First-principles data

According to DFT (r2SCAN), BaSrZn2O2Te2 [P3m1] has a mean Bader charge (Ba) of 1.50 e, a mean Bader charge (Sr) of 1.58 e, a mean Bader charge (Zn) of 0.78 e, a mean Bader charge (O) of -1.40 e and a mean Bader charge (Te) of -0.92 e. At the r²SCAN+U+rVV10 level, CuGa₂Cl₈ [P2₁/c] shows a mean Bader charge (Cu) of 1.03 e, a mean Bader charge (Ga) of 1.64 e and a mean Bader charge (Cl) of -0.54 e. According to DFT (r2SCAN), Ca₂La₃Pd₄ [P2₁/c] has a mean Bader charge (Ca) of 1.35 e, a mean Bader charge (La) of 1.27 e and a mean Bader charge (Pd) of -1.63 e. According to r²SCAN+rVV10, C₈H₁₄O₄ [P2₁/c] has a mean Bader charge (C) of 0.44 e, a mean Bader charge (H) of 0.11 e and a mean Bader charge (O) of -1.25 e. According to DFT (r2SCAN), Ca4Au3Ge [I4/mmm] has a mean Bader charge (Ca) of 1.38 e, a mean Bader charge (Au) of -1.32 e and a mean Bader charge (Ge) of -1.57 e. At the DFT (r2SCAN) level, Ti₆Al₂N [I4/mmm] shows a mean Bader charge (Ti) of 0.78 e, a mean Bader charge (Al) of -1.33 e and a mean Bader charge (N) of -2.02 e. According to DFT (r2SCAN), NbMoAl6 [P4/mmm] has a mean Bader charge (Nb) of -0.61 e, a mean Bader charge (Mo) of -2.14 e and a mean Bader charge (Al) of 0.46 e. At the DFT (r2SCAN) level, Cr₅Se₈ [C2/m] shows a mean Bader charge (Cr) of 1.23 e and a mean Bader charge (Se) of -0.77 e. At the DFT (r2SCAN) level, Ag₃F₅ [C2/m] shows a mean Bader charge (Ag) of 1.12 e and a mean Bader charge (F) of -0.67 e. According to DFT (r2SCAN), BaSr₄In₂ [R-3m] has a mean Bader charge (Ba) of 0.90 e, a mean Bader charge (Sr) of 1.17 e and a mean Bader charge (In) of -2.80 e. At the DFT (r2SCAN) level, ZrNbNi₆ [P-6m2] shows a mean Bader charge (Zr) of 1.61 e, a mean Bader charge (Nb) of 1.28 e and a mean Bader charge (Ni) of -0.48 e. At the r²SCAN+U level, NiTcO₂ [C2/m] shows a mean Bader charge (Ni) of 0.91 e, a mean Bader charge (Tc) of 1.33 e and a mean Bader charge (O) of -1.12 e. According to r²SCAN+rVV10, La₅YP₆ [C2/m] has a mean Bader charge (La) of 1.71 e, a mean Bader charge (Y) of 1.88 e and a mean Bader charge (P) of -1.74 e. According to r²SCAN+rVV10, Rb2NaPbCl5 [Cmc21] has a mean Bader charge (Rb) of 0.86 e, a mean Bader charge (Na) of 0.87 e, a mean Bader charge (Pb) of 1.32 e and a mean Bader charge (Cl) of -0.78 e. According to DFT (r2SCAN), BaZr₂S₄ [Cmcm] has a mean Bader charge (Ba) of 1.46 e, a mean Bader charge (Zr) of 1.94 e and a mean Bader charge (S) of -1.33 e. At the DFT (r2SCAN) level, GeNb₂O₆ [C2/c] shows a mean Bader charge (Ge) of 1.44 e, a mean Bader charge (Nb) of 2.88 e and a mean Bader charge (O) of -1.20 e. At the DFT (r2SCAN) level, PrAuGe [P6₃mc] shows a mean Bader charge (Pr) of 1.67 e, a mean Bader charge (Au) of -1.12 e and a mean Bader charge (Ge) of -0.56 e. At the DFT (r2SCAN) level, Zr₄Ir₃Pt [Pm] shows a mean Bader charge (Zr) of 1.73 e, a mean Bader charge (Ir) of -1.75 e and a mean Bader charge (Pt) of -1.65 e. According to r²SCAN+rVV10, NaGaGeTe3 [Cmcm] has a mean Bader charge (Na) of 0.86 e, a mean Bader charge (Ga) of 0.63 e, a mean Bader charge (Ge) of 0.50 e and a mean Bader charge (Te) of -0.66 e. According to DFT (r2SCAN), Sr₃Ni₂Cu₂As₄ [P-3m1] has a mean Bader charge (Sr) of 1.40 e, a mean Bader charge (Ni) of 0.06 e, a mean Bader charge (Cu) of -0.16 e and a mean Bader charge (As) of -1.00 e. According to DFT (r2SCAN), DyPtGe₂ [Immm] has a mean Bader charge (Dy) of 1.66 e, a mean Bader charge (Pt) of -1.36 e and a mean Bader charge (Ge) of -0.15 e. At the r²SCAN+rVV10 level, CsPbPaS₄ [Imma] shows a mean Bader charge (Cs) of 0.81 e, a mean Bader charge (Pb) of 1.07 e, a mean Bader charge (Pa) of 2.33 e and a mean Bader charge (S) of -1.05 e. At the r²SCAN+rVV10 level, In₂SnBi₃ [P2₁/m] shows a mean Bader charge (In) of 0.20 e, a mean Bader charge (Sn) of -0.08 e and a mean Bader charge (Bi) of -0.11 e. At the r²SCAN+rVV10 level, GaH₂(BH₄) [C2/c] shows a mean Bader charge (Ga) of 1.26 e, a mean Bader charge (B) of 1.79 e and a mean Bader charge (H) of -0.51 e.